Relaxed structures from a DFT study of interstitial Ag at the Te core of the Frank partial of interstitial type in CdTe (F-43m)

They can include metastable forms and reference structures, such as a clean host or a free molecule. Learned potentials proposed many of the starting structures, and made any amorphous part.

The defect in the dipole's cell (AgCd312Te312, net moment 1 μB), relaxed in r2SCAN:
625
Lattice="24.1519 -24.6526 0.0031 23.9229 24.6526 -0.1369 0 0 18.5481" pbc="T T T"
Cd 41.651 2.274 -0.077
Te 33.55 3.318 -0.064
Cd 35.858 5.058 -0.062
Te 28.051 7.087 -0.077
Cd 22.588 8.01 -0.06
Cd 30.727 8.105 -0.106
Te 22.669 10.861 -0.087
Cd 25.364 11.787 -0.105
Cd 17.388 12.17 -0.063
Te 17.369 15.001 -0.093
Cd 27.921 -18.428 -0.012
Te 27.92 -15.61 -0.015
Cd 30.61 -14.768 -0.002
Cd 22.643 -14.658 -0.02
Te 14.693 -12.529 0.002
Te 30.629 -11.95 -0.009
Te 22.639 -11.824 -0.023
Cd 33.394 -11.335 -0.001
Cd 25.309 -10.853 -0.019
Te 33.355 -8.486 -0.014
Cd 12.044 -8.142 -0.006
Te 25.342 -8.012 -0.024
Cd 36.134 -7.946 -0.007
Cd 19.931 -7.16 -0.028
Cd 28.048 -7.117 -0.018
Te 12.211 -5.312 0.002
Te 36.081 -5.068 0.031
Te 19.955 -4.298 -0.04
Te 28.102 -4.265 -0.018
Cd 30.842 -3.43 -0.015
Cd 22.633 -3.308 -0.029
Te 30.859 -0.543 0.015
Te 22.612 -0.45 -0.043
Cd 17.005 0.294 0.011
Cd 33.585 0.354 -0.009
Cd 25.336 0.456 -0.022
Te 17.026 3.32 0.027
Te 25.317 3.309 -0.033
Cd 28.04 4.23 -0.043
Cd 19.761 4.258 -0.014
Te 19.859 7.138 -0.042
Cd 14.672 8.742 -0.017
Te 14.61 11.611 -0.024
Te 11.842 8.46 0.066
Cd 11.634 5.684 0.203
Cd 37.723 1.993 1.035
Cd 40.484 -1.373 2.011
Cd 13.088 -0.299 1.965
Te 8.008 1.556 1.98
Te 43.102 -2.344 2.11
Cd 7.942 -1.226 2.136
Cd 24.116 23.241 2.14
Te 40.227 -5.808 2.186
Cd 42.977 -5.149 2.169
Te 16.036 -4.693 2.211
Te 40.312 1.409 2.213
Cd 5.327 2.407 2.186
Cd 45.544 2.394 2.157
Te 37.397 4.511 2.234
Cd 39.955 5.765 2.152
Te 32.111 7.183 2.211
Cd 26.673 8.016 2.239
Cd 34.566 8.685 2.158
Te 26.727 10.866 2.213
Te 34.694 11.532 2.176
Cd 21.365 11.859 2.234
Cd 29.395 11.885 2.195
Te 21.403 14.696 2.203
Te 29.447 14.739 2.177
Cd 24.095 15.597 2.19
Cd 16.076 16.029 2.224
Cd 32.028 15.952 2.17
Te 24.103 18.43 2.164
Cd 26.755 19.418 2.168
Te 24.261 -23.241 2.327
Te 21.403 -19.444 2.301
Te 29.211 -19.432 2.288
Cd 24.027 -18.425 2.306
Te 16.014 -16.07 2.307
Te 31.917 -15.759 2.307
Te 23.97 -15.597 2.302
Cd 18.607 -14.896 2.293
Cd 26.63 -14.639 2.312
Te 34.684 -12.367 2.328
Te 18.652 -12.06 2.287
Te 26.635 -11.808 2.304
Cd 13.291 -11.744 2.315
Cd 21.266 -10.923 2.292
Cd 29.338 -10.946 2.314
Te 37.419 -9.052 2.305
Te 13.424 -8.902 2.331
Te 21.31 -8.074 2.287
Te 29.365 -8.107 2.304
Cd 15.953 -7.553 2.264
Cd 32.112 -7.352 2.298
Cd 23.982 -7.08 2.293
Te 8.179 -5.871 2.288
Cd 10.751 -4.632 2.289
Te 32.142 -4.486 2.306
Te 24.022 -4.23 2.287
Cd 18.582 -3.388 2.292
Cd 26.733 -3.319 2.299
Te 2.829 -2.399 2.298
Te 34.903 -0.872 2.348
Te 18.537 -0.504 2.291
Te 26.75 -0.464 2.294
Cd 29.477 0.433 2.328
Cd 21.234 0.479 2.28
Te 21.174 3.34 2.306
Te 29.445 3.298 2.275
Cd 23.913 4.229 2.286
Cd 32.143 4.279 2.25
Cd 15.9 4.563 2.347
Cd 7.719 6.091 2.325
Te 23.967 7.081 2.257
Te 15.814 7.489 2.312
Cd 18.584 8.213 2.28
Te 18.632 11.069 2.257
Cd 13.336 12.736 2.297
Cd 34.925 -3.812 2.364
Te 10.697 -1.804 2.419
Cd 10.526 9.456 2.388
Te 12.968 4.52 2.518
Te 12.213 2.015 3.456
Cd 37.072 0.035 4.017
Te 39.041 -2.047 4.339
Cd 9.417 2.382 4.262
Cd 44.38 -1.416 4.435
Te 14.663 -1.035 4.361
Te 44.274 1.391 4.45
Te 22.853 22.241 4.45
Cd 38.906 -4.833 4.506
Cd 14.669 -3.93 4.54
Te 6.797 -2.224 4.534
Cd 41.623 2.282 4.549
Te 41.389 5.081 4.478
Te 35.966 7.909 4.473
Cd 30.731 8.108 4.529
Cd 38.494 9.27 4.487
Te 30.768 10.982 4.513
Cd 25.378 11.803 4.532
Cd 33.301 12.323 4.495
Te 25.428 14.647 4.507
Te 17.375 15.011 4.543
Cd 28.09 15.645 4.496
Cd 20.12 15.71 4.521
Te 20.122 18.527 4.484
Te 28.108 18.486 4.477
Cd 22.804 19.415 4.479
Cd 25.621 -22.242 4.597
Te 25.329 -19.419 4.61
Cd 20.078 -18.518 4.616
Cd 27.969 -18.455 4.625
Te 20.004 -15.704 4.614
Te 27.939 -15.632 4.621
Cd 30.634 -14.797 4.644
Cd 22.635 -14.652 4.615
Te 14.699 -12.54 4.619
Te 30.631 -11.972 4.627
Te 22.632 -11.818 4.615
Cd 33.382 -11.306 4.633
Cd 17.254 -11.248 4.604
Cd 25.303 -10.847 4.619
Te 9.508 -9.486 4.625
Te 33.351 -8.464 4.621
Te 17.352 -8.398 4.578
Te 25.339 -8.006 4.615
Cd 36.135 -7.942 4.629
Cd 19.937 -7.174 4.607
Cd 28.046 -7.112 4.621
Cd 6.793 -5.059 4.603
Te 19.973 -4.309 4.603
Te 28.101 -4.26 4.62
Cd 30.843 -3.43 4.626
Cd 22.65 -3.307 4.608
Cd 4.106 -1.367 4.593
Te 22.648 -0.45 4.593
Cd 33.586 0.352 4.628
Cd 17.157 0.452 4.612
Cd 25.366 0.461 4.615
Te 4.134 1.455 4.572
Te 25.329 3.314 4.6
Te 33.546 3.316 4.574
Cd 28.05 4.235 4.593
Cd 19.764 4.274 4.629
Cd 35.855 5.051 4.573
Te 9.081 5.153 4.594
Te 28.055 7.092 4.555
Te 19.875 7.152 4.598
Cd 22.602 8.022 4.575
Te 22.684 10.873 4.551
Te 14.617 11.632 4.614
Cd 17.396 12.181 4.577
Cd 12.034 -8.126 4.657
Te 12.13 -5.277 4.686
Te 36.08 -5.063 4.667
Te 30.858 -0.543 4.654
Te 17.015 3.381 4.696
Te 11.855 8.444 4.694
Cd 14.674 8.764 4.65
Cd 11.85 5.659 5.008
Ag 10.652 -1.671 5.06
Cd 37.716 1.994 5.702
Cd 40.482 -1.372 6.654
Cd 13.203 -0.952 6.684
Cd 45.544 2.395 6.742
Te 40.231 -5.801 6.823
Cd 42.982 -5.145 6.806
Te 43.101 -2.34 6.753
Cd 8.023 -1.187 6.83
Te 8.269 1.598 6.808
Cd 39.954 5.774 6.791
Te 32.108 7.179 6.848
Cd 34.566 8.672 6.795
Te 26.738 10.875 6.85
Te 34.69 11.518 6.81
Cd 29.403 11.895 6.832
Te 21.414 14.709 6.839
Te 29.456 14.751 6.816
Cd 24.105 15.606 6.825
Cd 32.04 15.962 6.805
Te 24.111 18.438 6.795
Cd 26.762 19.422 6.785
Cd 24.134 23.236 6.754
Te 24.26 -23.247 6.857
Te 21.404 -19.443 6.926
Cd 24.029 -18.427 6.915
Te 16.006 -16.06 6.947
Te 31.946 -15.803 6.94
Te 23.97 -15.599 6.927
Cd 18.601 -14.893 6.931
Cd 26.631 -14.641 6.93
Te 18.646 -12.057 6.929
Cd 13.299 -11.789 6.938
Te 26.636 -11.809 6.934
Cd 21.261 -10.923 6.933
Cd 29.341 -10.947 6.941
Te 37.425 -9.039 6.941
Te 13.45 -8.949 6.944
Te 21.305 -8.074 6.931
Te 29.364 -8.109 6.939
Cd 15.976 -7.599 6.908
Cd 32.112 -7.359 6.948
Cd 23.977 -7.078 6.934
Te 8.198 -5.852 6.921
Te 16.062 -4.74 6.867
Te 32.139 -4.491 6.948
Te 24.022 -4.227 6.932
Cd 18.593 -3.387 6.92
Cd 26.733 -3.317 6.94
Te 2.85 -2.395 6.897
Te 18.584 -0.494 6.901
Te 26.749 -0.462 6.945
Cd 21.277 0.489 6.91
Te 40.315 1.41 6.854
Cd 5.527 2.397 6.863
Te 21.198 3.349 6.933
Te 29.443 3.298 6.916
Cd 23.933 4.239 6.919
Cd 32.142 4.276 6.89
Te 37.394 4.522 6.873
Te 5.108 5.201 6.926
Cd 7.785 6.025 6.949
Te 23.983 7.09 6.89
Cd 26.687 8.025 6.874
Cd 18.596 8.228 6.92
Te 18.648 11.087 6.893
Cd 21.378 11.873 6.871
Cd 13.343 12.749 6.938
Cd 16.082 16.038 6.86
Te 34.684 -12.326 6.952
Cd 10.742 -4.562 7.047
Cd 34.923 -3.816 7.004
Te 34.894 -0.877 6.99
Cd 29.477 0.433 6.97
Te 12.856 4.056 7.048
Cd 15.608 4.602 6.976
Te 15.845 7.518 6.95
Cd 10.538 9.509 6.981
Te 10.735 -1.762 7.715
Cd 37.067 0.035 8.648
Te 39.035 -2.049 8.978
Te 14.846 -1.099 8.958
Cd 38.905 -4.836 9.145
Te 6.77 -2.254 9.139
Cd 44.399 -1.413 9.068
Te 4.003 1.443 9.075
Te 44.302 1.396 9.061
Te 41.394 5.079 9.109
Cd 11.896 5.681 9.109
Te 35.965 7.911 9.116
Cd 38.489 9.279 9.133
Cd 33.298 12.308 9.132
Te 25.426 14.648 9.145
Cd 28.087 15.64 9.133
Te 20.133 18.538 9.121
Te 28.084 18.479 9.108
Cd 22.816 19.426 9.111
Te 22.877 22.252 9.076
Cd 25.508 -22.232 9.158
Te 25.31 -19.408 9.232
Cd 20.081 -18.515 9.244
Cd 27.951 -18.445 9.224
Te 20.004 -15.702 9.249
Te 27.939 -15.624 9.24
Cd 30.638 -14.793 9.237
Cd 22.638 -14.656 9.244
Te 17.348 -8.403 9.244
Cd 6.766 -5.079 9.221
Te 19.964 -4.302 9.244
Cd 14.696 -3.994 9.224
Cd 22.643 -3.302 9.249
Cd 4.095 -1.372 9.217
Cd 17.264 0.517 9.227
Cd 41.65 2.28 9.177
Te 25.322 3.314 9.244
Te 33.547 3.317 9.214
Te 17.04 3.422 9.247
Cd 28.045 4.232 9.233
Cd 19.785 4.297 9.245
Cd 35.857 5.053 9.216
Te 28.052 7.089 9.196
Te 19.902 7.172 9.233
Cd 22.625 8.031 9.211
Cd 30.728 8.102 9.168
Te 22.693 10.881 9.189
Te 30.764 10.975 9.151
Cd 25.386 11.806 9.169
Cd 17.403 12.196 9.207
Te 17.382 15.025 9.18
Cd 20.128 15.721 9.156
Te 14.686 -12.53 9.272
Te 30.634 -11.969 9.256
Te 22.633 -11.822 9.25
Cd 17.249 -11.254 9.252
Cd 33.394 -11.333 9.293
Cd 25.304 -10.85 9.251
Te 9.499 -9.505 9.261
Te 33.353 -8.484 9.266
Cd 12.06 -8.23 9.279
Te 25.338 -8.009 9.252
Cd 36.132 -7.945 9.267
Cd 19.93 -7.169 9.251
Cd 28.045 -7.115 9.257
Te 12.193 -5.398 9.318
Te 36.079 -5.067 9.306
Te 28.101 -4.263 9.259
Cd 30.842 -3.43 9.265
Te 30.858 -0.543 9.295
Te 22.624 -0.444 9.256
Cd 33.585 0.352 9.27
Cd 25.347 0.46 9.262
Te 9.102 5.123 9.263
Te 11.854 8.482 9.268
Cd 14.678 8.775 9.263
Te 14.627 11.647 9.251
Cd 9.355 2.316 9.387
Cd 37.732 1.991 10.328
Te 11.862 1.877 10.822
Cd 13.261 -0.597 11.171
Cd 40.485 -1.37 11.284
Cd 42.98 -5.145 11.441
Te 43.105 -2.339 11.38
Te 7.65 1.448 11.437
Cd 45.539 2.392 11.374
Cd 39.959 5.769 11.423
Cd 34.565 8.676 11.438
Cd 32.017 15.931 11.444
Te 24.113 18.448 11.434
Cd 26.766 19.43 11.427
Cd 24.141 23.244 11.392
Te 24.257 -23.238 11.485
Cd 24.016 -18.423 11.546
Te 40.23 -5.807 11.461
Te 2.86 -2.387 11.535
Cd 7.992 -1.319 11.497
Te 40.332 1.413 11.48
Cd 5.025 2.438 11.487
Cd 32.142 4.276 11.529
Te 37.4 4.515 11.51
Te 13.073 4.779 11.549
Cd 7.736 6.088 11.52
Te 23.973 7.081 11.536
Te 32.107 7.179 11.488
Cd 26.677 8.014 11.516
Te 26.727 10.863 11.491
Te 18.669 11.131 11.531
Te 34.689 11.523 11.454
Cd 21.401 11.895 11.509
Cd 29.394 11.877 11.471
Te 21.42 14.727 11.479
Te 29.436 14.729 11.454
Cd 24.113 15.618 11.464
Cd 16.075 16.03 11.498
Te 21.395 -19.445 11.559
Te 29.202 -19.405 11.556
Te 16.012 -16.066 11.582
Te 31.926 -15.761 11.565
Te 23.971 -15.596 11.56
Cd 18.605 -14.891 11.57
Cd 26.633 -14.642 11.554
Te 34.688 -12.409 11.599
Te 18.645 -12.054 11.576
Cd 13.294 -11.775 11.601
Te 26.637 -11.81 11.567
Cd 29.342 -10.951 11.572
Cd 21.262 -10.924 11.569
Te 37.417 -9.053 11.58
Te 13.432 -8.936 11.628
Te 21.304 -8.074 11.569
Te 29.367 -8.111 11.574
Cd 15.963 -7.595 11.571
Cd 32.115 -7.358 11.582
Cd 23.977 -7.08 11.57
Te 8.142 -5.898 11.552
Te 16.059 -4.738 11.562
Te 32.143 -4.491 11.585
Te 24.017 -4.229 11.569
Cd 34.925 -3.813 11.641
Cd 18.581 -3.38 11.561
Cd 26.729 -3.32 11.577
Te 34.905 -0.873 11.629
Te 18.513 -0.491 11.585
Te 26.744 -0.465 11.583
Cd 29.471 0.432 11.607
Cd 21.218 0.48 11.576
Te 21.169 3.343 11.573
Te 29.442 3.298 11.554
Cd 23.91 4.229 11.561
Cd 15.9 4.642 11.597
Te 15.915 7.583 11.573
Cd 18.657 8.286 11.553
Cd 10.559 9.396 11.636
Cd 13.331 12.736 11.571
Cd 10.736 -4.748 11.657
Te 10.737 -1.939 11.707
Cd 37.069 0.035 13.307
Te 39.045 -2.047 13.614
Cd 44.387 -1.41 13.7
Te 14.483 -1.007 13.701
Te 44.308 1.399 13.703
Te 41.392 5.081 13.748
Cd 22.804 19.422 13.749
Te 22.865 22.252 13.702
Cd 38.91 -4.833 13.782
Cd 14.642 -3.831 13.845
Te 6.759 -2.304 13.834
Te 3.867 1.423 13.831
Te 11.601 1.853 13.774
Cd 8.828 2.307 13.799
Cd 41.655 2.283 13.809
Te 28.05 7.086 13.835
Te 35.968 7.905 13.753
Cd 30.726 8.103 13.807
Cd 38.497 9.264 13.77
Te 22.681 10.865 13.829
Te 30.765 10.977 13.791
Cd 25.374 11.793 13.811
Cd 17.371 12.167 13.848
Cd 33.296 12.321 13.773
Te 25.415 14.635 13.785
Te 17.364 15.001 13.819
Cd 28.076 15.625 13.776
Cd 20.109 15.708 13.795
Te 20.122 18.528 13.757
Te 28.069 18.462 13.752
Cd 25.392 -22.233 13.854
Te 25.279 -19.406 13.874
Cd 20.08 -18.518 13.881
Cd 27.913 -18.427 13.868
Te 20.01 -15.705 13.885
Te 27.924 -15.609 13.883
Cd 30.622 -14.785 13.877
Cd 22.642 -14.655 13.881
Te 14.701 -12.545 13.911
Te 30.634 -11.961 13.892
Te 22.635 -11.821 13.886
Cd 33.399 -11.341 13.906
Cd 17.25 -11.237 13.901
Cd 25.307 -10.853 13.886
Te 9.498 -9.491 13.903
Te 33.356 -8.491 13.897
Te 17.342 -8.387 13.905
Te 25.34 -8.012 13.887
Cd 36.134 -7.947 13.904
Cd 19.928 -7.166 13.887
Cd 28.046 -7.117 13.891
Cd 6.761 -5.122 13.893
Te 36.083 -5.069 13.942
Te 19.957 -4.302 13.884
Te 28.1 -4.265 13.894
Cd 30.841 -3.432 13.9
Cd 22.634 -3.308 13.888
Cd 4.101 -1.39 13.871
Te 22.616 -0.451 13.891
Te 30.855 -0.545 13.929
Cd 17.008 0.38 13.889
Cd 33.581 0.351 13.902
Cd 25.339 0.457 13.898
Te 25.316 3.31 13.879
Te 33.548 3.315 13.851
Te 17.002 3.36 13.925
Cd 28.04 4.23 13.869
Cd 19.755 4.263 13.897
Cd 35.862 5.046 13.852
Te 8.914 5.13 13.885
Cd 11.697 5.467 13.923
Te 19.879 7.144 13.874
Cd 22.604 8.013 13.858
Cd 14.627 8.727 13.867
Te 14.594 11.6 13.887
Cd 12.034 -8.151 13.954
Te 12.157 -5.317 14.008
Te 11.819 8.329 13.961
Cd 11.501 -0.959 14.232
Cd 37.745 1.986 14.992
Cd 40.494 -1.371 15.923
Te 43.116 -2.338 16.023
Cd 45.5 2.392 16.044
Cd 24.104 23.238 16.029
Te 40.233 -5.808 16.098
Cd 42.983 -5.144 16.081
Te 7.615 1.39 16.111
Te 40.354 1.413 16.121
Cd 39.965 5.769 16.069
Te 32.108 7.179 16.125
Cd 34.565 8.679 16.07
Te 26.73 10.863 16.129
Te 34.691 11.525 16.088
Cd 21.357 11.855 16.141
Cd 29.396 11.888 16.109
Te 21.394 14.693 16.113
Te 29.45 14.741 16.093
Cd 24.085 15.597 16.099
Cd 16.076 16.03 16.136
Cd 32.032 15.963 16.086
Te 24.089 18.429 16.072
Cd 26.743 19.406 16.069
Te 24.212 -23.244 16.197
Te 21.386 -19.444 16.203
Te 29.172 -19.389 16.201
Cd 24.007 -18.419 16.197
Te 16.015 -16.066 16.226
Te 31.913 -15.718 16.221
Te 23.967 -15.594 16.203
Cd 18.611 -14.899 16.207
Cd 26.627 -14.637 16.207
Te 34.688 -12.387 16.232
Te 18.655 -12.064 16.21
Cd 13.299 -11.778 16.226
Te 26.636 -11.807 16.208
Cd 21.268 -10.924 16.207
Cd 29.341 -10.949 16.21
Te 37.42 -9.054 16.217
Te 13.457 -8.939 16.244
Te 21.307 -8.074 16.204
Te 29.365 -8.11 16.21
Cd 15.947 -7.501 16.209
Cd 32.114 -7.366 16.213
Cd 23.979 -7.083 16.206
Te 8.188 -5.859 16.211
Te 15.994 -4.649 16.202
Te 32.139 -4.498 16.218
Te 24.019 -4.232 16.204
Cd 18.549 -3.379 16.191
Cd 26.729 -3.322 16.212
Te 2.813 -2.41 16.164
Cd 8.041 -1.404 16.172
Te 18.476 -0.496 16.196
Te 26.744 -0.467 16.215
Cd 29.471 0.433 16.242
Cd 21.18 0.465 16.193
Cd 5.033 2.456 16.169
Te 21.168 3.331 16.211
Te 29.441 3.297 16.189
Cd 23.907 4.223 16.197
Cd 32.14 4.277 16.163
Te 37.405 4.519 16.15
Cd 7.687 6.145 16.182
Te 23.969 7.075 16.176
Te 15.805 7.479 16.206
Cd 26.675 8.013 16.154
Cd 18.575 8.206 16.184
Cd 10.544 9.43 16.246
Te 18.624 11.063 16.165
Cd 13.335 12.735 16.206
Cd 10.704 -4.471 16.298
Cd 34.921 -3.823 16.275
Te 34.89 -0.884 16.26
Cd 15.855 4.558 16.28
Te 12.912 4.541 16.442
Te 10.743 -1.684 16.755
Te 11.927 1.967 16.886
Cd 37.066 0.028 17.91
Cd 9.328 2.377 18.082
Te 39.042 -2.047 18.245
Te 14.464 -0.85 18.205
Cd 44.395 -1.412 18.349
Cd 38.907 -4.833 18.416
Te 44.306 1.396 18.383
Te 41.397 5.073 18.392
Te 35.968 7.915 18.387
Cd 38.494 9.28 18.407
Te 30.767 10.98 18.426
Cd 33.298 12.325 18.407
Te 25.406 14.629 18.417
Cd 28.067 15.617 18.408
Cd 20.114 15.706 18.433
Te 20.124 18.525 18.397
Te 28.055 18.453 18.392
Cd 22.806 19.419 18.395
Te 22.871 22.247 18.363
Cd 25.421 -22.223 18.529
Te 25.283 -19.399 18.52
Cd 20.084 -18.521 18.532
Te 20.012 -15.708 18.526
Cd 17.249 -11.239 18.52
Te 9.508 -9.486 18.538
Te 17.349 -8.389 18.505
Cd 6.743 -5.127 18.521
Cd 14.62 -3.657 18.51
Te 6.655 -2.314 18.467
Cd 4.011 -1.386 18.496
Te 3.895 1.429 18.517
Te 8.93 5.132 18.506
